First-principles data

formula, space group, functional, shear modulus [GPa], Young's modulus [GPa]
Sc4CoRu7Sb4, P-43m, r²SCAN, 105, 266